amorphous indium gallium zinc oxide with an atomic ratio of In:Ga:Zn = 2:1:2, O atom (neighbours Ga at 1.85 Å (which has 3 O), Ga at 1.88 Å (5 O), Zn at 2.11 Å (4 O), Zn at 2.14 Å (5 O); 3.43 Å from the defect) at an O vacancy (charge +1; the missing O was bonded to 1 In, 1 Ga and 1 Zn; nearest metals Ga at 1.9 Å, Zn at 2.1 Å, Zn at 2.6 Å, In at 3.0 Å and Ga at 3.7 Å); LAK on r2SCAN geometries (remark: not checked against measurements; a learned potential made the glass; this form is never the stable one in HSE06); ¹⁷O isotropic hfcc: -34.5 MHz; smallest-magnitude principal component of the oxygen-17 hyperfine interaction: -23.1 MHz; oxygen-17 principal hyperfine parameter A of intermediate magnitude: -23.5 MHz; principal value of A(¹⁷O) with the largest magnitude: -56.9 MHz
Ga-As bond-breaking step in wet etching of GaAs (modeled by the Ga(OH)$_{2}$(H$_{2}$O)-AsH$_{2}$ cluster) by liquid water, 3 further explicit waters, in pure water, hydrolysis; ωB97M-V/C-PCM//B3LYP-D4 (remark: this method missed its lab check; the change with temperature is unreliable; rough, as its top isn't a saddle; the metal has fewer neighbors than in many solids, so may react far more easily than its film; the metal may hold too few waters; ωB97M-V's barriers on metals are below measured ones); log₁₀(k$_{TST}$/s⁻¹) per bond (pure H₂O, 80 °C): -2.1; log₁₀(k$_{TST}$/s⁻¹) per bond (pure H₂O, 160 °C): -0.5
bare W(110) surface, reaction HfCp(NMe2)3 → C11H22HfN3* + H* (by C-H scission; HfCp(NMe2)3 = (cyclopentadienyl)tris(dimethylamido)hafnium) at a full inhibitor layer of ethanol (bound by EtOH → C2H5O* + ½ H2; 6.7 per nm²), less one molecule per cell,, 1.48 nm² cell; rev-vdW-DF2//r2SCAN+rVV10 (remark: not checked against measurements; the inhibitors move aside, over an unknown barrier; the reference layer relaxed to a lower form); ΔE$_{TS}$ (vs. separated reactants): 1.80 eV; TS energy on the inhibited surface relative to that on the uninhibited surface, each at its best site: 4.47 eV
F/a-Al$_{2}$O$_{3}$ at 7.2 F atoms nm⁻², Cl atom (bonded to Al, and to Al of the surface) of intact adsorbed AlMe2Cl, coverage 0.90 per nm²; PBEsol ΔSCF on r2SCAN+rVV10 geometries (remark: not checked against measurements; one small patch, and a learned potential made the glass; the surface is metastable, as it has a lower form; a bond of the surface opens); core-level Cl 2p3/2 binding-energy shift (relative to Cl bonded to Al in gaseous AlMe2Cl): 0.43 eV
α-cristobalite SiO$_{2}$(101) surface with 4.9 single silanol groups per nm², band of the N-C stretch of CH3 bonded to N (mixed with the skeletal bend at Hf bonded to three N and two O; N-C stretch of CH2 bonded to C and N; one mode per cell) at the reacting site after the step O-H* + Hf(NEtMe)4 → O-Hf(NEtMe)3* + HNEtMe, 1.6 nm² cell; rev-vdW-DF2 (remark: the product may have lower forms); mean length of the bonds involved in the stretch: 1.455 Å
Pca2_1 Hf$_{0.5}$Zr$_{0.5}$O$_{2}$ (001) slab in vacuum (6 cation layers), polar axis c, Hf and Zr in alternate planes, 1×2 cell, with 2 × (OH⁻ added on the positive face and H⁺ added on the negative face), doped with 1 Sr for Hf and 1 O vacancy per 53 Å² cell, dopants in the outermost cation layer at the polarization's positive face; one-shot HSE06 on r2SCAN+rVV10 orbitals and geometries (remark: not checked against measurements; includes a lasting rearrangement of the host); dissolution energy of rocksalt SrO with displaced host cations forming monoclinic HfO$_{2}$: -1.323 eV per Sr
clean Si(001)-2×1, band of the Si-H stretch of SiH bonded to two Cl and Ge (one mode per cell) at the reacting site after the step SiH2Cl2(g) → SiHCl2* + H* (at the two atoms of one dimer (bare Si and bare Ge)), 2.4 nm² cell; GGA-PBEsol (remark: the product may have lower forms); vibrational frequency in the harmonic approximation: 2142 cm^-1
gas-phase formation of Co(SiHCl$_{2}$)(CO)$_{3}$ and CH$_{3}$CHCH$_{2}$ from Co(CH$_{2}$CHCH$_{2}$)(CO)$_{3}$ and SiH$_{2}$Cl$_{2}$ by silylation; transition-state theory with Eckart tunneling on r2SCAN-D4//ωB97X-D3(BJ) (remark: not checked against measurements; part of the path wasn't followed, so the barrier may be higher); log10 rate constant (cm3 molecule-1 s-1, 100 °C, high-P limit): -25.7; log10 rate constant (cm3 molecule-1 s-1, 200 °C, high-P limit): -23.4; log10 rate constant (cm3 molecule-1 s-1, 300 °C, high-P limit): -21.9; log10 rate constant (cm3 molecule-1 s-1, 400 °C, high-P limit): -20.9
wurtzite-type ZnO with beryllium substituted on 8.33% of the cation sites, stress-free, one quasi-random Zn44Be4O48 cell, single domain; DFT-LDA (remark: not checked against measurements); second-order elastic constant C11: 230 GPa; second-order elastic constant C12: 138 GPa; second-order elastic constant C13: 123 GPa; second-order elastic constant C33: 250 GPa; second-order elastic constant C44: 42 GPa
TiSi$_{2}$(001) (Strukturbericht C54, clean surface), surface Ti atom (bonded to H and 8 Si, and to Si of the adsorbate; 0.1 Å above the adsorbate-free surface's top heavy atom) beside intact adsorbed SiH2Cl2, coverage 0.64 per nm²; r2SCAN+rVV10 (remark: the thin slab distorts; the surface is metastable, as it has a lower form; at best metastable, as a reacted form is lower); bond length d(Ti-H): 1.85 Å; min. Ti-Si bond distance: 2.58 Å; longest Ti-Si bond distance: 3.05 Å; length of the Ti-Si bond to the adsorbed species: 2.57 Å
monoclinic HfO$_{2}$, Cu$_{\mathrm{i}}$, charge +2, spin 1/2, about Ci symmetry, nucleus: O with 1 Cu at 1.90 Å and 3 Hf at 2.14 to 2.20 Å, 1.9 Å from the atom with the most spin, mean of 2 alike; HSE; atomic p spin population ρ$_{p}$ (PAW sphere): 0.077 electrons
BuPO3H2 adsorbed on Si0.5Ge0.5(100)-(2×1), with one H on each dimer atom, coverage 0.41 per nm², intact; HSE06-D3//r2SCAN+rVV10 (remark: not checked against measurements; one random arrangement of the alloy; at best metastable, as a reacted form is lower in r2SCAN+rVV10); electronic adsorption energy ΔE$_{ads}$, exothermic negative: -0.83 eV